First-principles data

TaSi (space group Cmmm, orthorhombic) was studied in PBEsol, where its volume equals 15.4 Å³ per atom.